Computed values

According to r2SCAN meta-GGA, Zr2IrPt [Amm2] has an average net Bader charge per Zr atom of 1.75 e, an average net Bader charge per Ir atom of -1.78 e and an average net Bader charge per Pt atom of -1.73 e.
At the r2SCAN meta-GGA level, orthorhombic Al₃Au₂HfIrZr₂ [#38] shows an average net Bader charge per Hf atom of 1.74 e, an average net Bader charge per Zr atom of 1.69 e, an average net Bader charge per Ir atom of -4.20 e, an average net Bader charge per Au atom of -2.94 e and an average net Bader charge per Al atom of 1.65 e.
According to r2SCAN meta-GGA, MgNi8 [I4/mmm] has an average net Bader charge per Mg atom of 1.59 e and an average net Bader charge per Ni atom of -0.20 e.
At the r2SCAN meta-GGA level, rhombohedral Ge₂Ni₃S₂ [#166] shows an average net Bader charge per Ni atom of 0.20 e, an average net Bader charge per Ge atom of 0.39 e and an average net Bader charge per S atom of -0.69 e.
According to r2SCAN meta-GGA, orthorhombic AgBrCl₂Li₂ [#36] has an average net Bader charge per Li atom of 0.90 e, an average net Bader charge per Ag atom of 0.55 e, an average net Bader charge per Br atom of -0.69 e and an average net Bader charge per Cl atom of -0.83 e.
According to r2SCAN meta-GGA, YbO(OH) [P21/m] has an average net Bader charge per Yb atom of 2.16 e, an average net Bader charge per O atom of -1.36 e and an average net Bader charge per H atom of 0.56 e.
According to r2SCAN meta-GGA, tetragonal F₄Sn [#141] has an average net Bader charge per Sn atom of 2.85 e and an average net Bader charge per F atom of -0.71 e.
At the r2SCAN meta-GGA level, Fr3(B12H12)Br [R-3m] shows an average net Bader charge per Fr atom of 0.88 e, an average net Bader charge per B atom of 0.50 e, an average net Bader charge per H atom of -0.66 e and an average net Bader charge per Br atom of -0.83 e.
At the r2SCAN meta-GGA level, rhombohedral Co₂GaRhSc₄ [#166] shows an average net Bader charge per Sc atom of 1.49 e, an average net Bader charge per Co atom of -1.19 e, an average net Bader charge per Rh atom of -2.09 e and an average net Bader charge per Ga atom of -1.49 e.
At the r2SCAN meta-GGA level, SrPd3Al2 [Cmcm] shows an average net Bader charge per Sr atom of 1.43 e, an average net Bader charge per Pd atom of -1.59 e and an average net Bader charge per Al atom of 1.67 e.
At the r2SCAN meta-GGA level, K4V2O3(SO4)4 [P-1] shows an average net Bader charge per K atom of 0.92 e, an average net Bader charge per V atom of 2.28 e, an average net Bader charge per S atom of 4.03 e and an average net Bader charge per O atom of -1.28 e.
At the r2SCAN meta-GGA level, tetragonal Cr₄Fe₈Y [#139] shows an average net Bader charge per Y atom of 1.67 e, an average net Bader charge per Cr atom of 0.31 e and an average net Bader charge per Fe atom of -0.36 e.
According to r2SCAN meta-GGA, tetragonal LiSe₅Y₄ [#87] has an average net Bader charge per Li atom of 0.91 e, an average net Bader charge per Y atom of 1.75 e and an average net Bader charge per Se atom of -1.58 e.
According to r2SCAN meta-GGA, CaLaZn4 [Imm2] has an average net Bader charge per Ca atom of 1.36 e, an average net Bader charge per La atom of 1.32 e and an average net Bader charge per Zn atom of -0.67 e.
According to r2SCAN meta-GGA, cubic Ga₁₆Rh₇Sc₆ [#225] has an average net Bader charge per Sc atom of 1.50 e, an average net Bader charge per Rh atom of -1.21 e and an average net Bader charge per Ga atom of -0.03 e.
At the r2SCAN meta-GGA level, tetragonal InMg₅Rh₄ [#123] shows an average net Bader charge per Mg atom of 1.57 e, an average net Bader charge per Rh atom of -1.75 e and an average net Bader charge per In atom of -0.87 e.
According to r2SCAN meta-GGA, YRuSn2 [Cmcm] has an average net Bader charge per Y atom of 1.66 e, an average net Bader charge per Ru atom of -1.18 e and an average net Bader charge per Sn atom of -0.24 e.
At the r2SCAN+U level, MgNiMoO(PO4)2 [Pnma] shows an average net Bader charge per Mg atom of 1.81 e, an average net Bader charge per Ni atom of 1.39 e, an average net Bader charge per Mo atom of 2.41 e, an average net Bader charge per P atom of 3.89 e and an average net Bader charge per O atom of -1.49 e.
According to r2SCAN meta-GGA, monoclinic Al₉Fe₃Mg [#12] has an average net Bader charge per Mg atom of 1.62 e, an average net Bader charge per Fe atom of -2.61 e and an average net Bader charge per Al atom of 0.69 e.
According to r2SCAN+rVV10, tetragonal Au₃Ba₂Bi₄Ca [#115] has an average net Bader charge per Ba atom of 1.34 e, an average net Bader charge per Ca atom of 1.35 e, an average net Bader charge per Au atom of -0.83 e and an average net Bader charge per Bi atom of -0.38 e.
At the r2SCAN+rVV10 level, monoclinic AgRb₂Se₈U₃ [#8] shows an average net Bader charge per Rb atom of 0.83 e, an average net Bader charge per Ag atom of 0.39 e, an average net Bader charge per U atom of 1.99 e and an average net Bader charge per Se atom of -1.00 e.
According to r2SCAN meta-GGA, RaAc2PtO5 [P4/mbm] has an average net Bader charge per Ra atom of 1.59 e, an average net Bader charge per Pt atom of 0.66 e, an average net Bader charge per Ac atom of 2.21 e and an average net Bader charge per O atom of -1.33 e.
According to r2SCAN meta-GGA, tetragonal CeIn₇Pt₂ [#139] has an average net Bader charge per Ce atom of 1.21 e, an average net Bader charge per Pt atom of -1.35 e and an average net Bader charge per In atom of 0.21 e.
According to r2SCAN+rVV10, orthorhombic CdGeKTe₄Tl [#23] has an average net Bader charge per K atom of 0.79 e, an average net Bader charge per Tl atom of 0.46 e, an average net Bader charge per Cd atom of 0.60 e, an average net Bader charge per Ge atom of 0.45 e and an average net Bader charge per Te atom of -0.57 e.